- hydroxylated α-cristobalite SiO2(101) (single silanols, 4.9 OH/nm²), band of the symmetric Al-C stretch of CH3 bonded to Al (mixed with the rock of CH3 bonded to Al; the higher in wavenumber of 2 such; one mode per cell) at the reacting site after the step O-SiMe3* + Al2Me6 → O-Al2Me5* + SiMe4 (earlier: SiMe3(NMe2) binds at O-H and loses NMe2 as HNMe2), in-plane cell area of 1.6 nm²: rev-vdW-DF2 (remark: such values missed their lab check in r2SCAN+rVV10; the product may have lower forms) harmonic frequency 578 cm^-1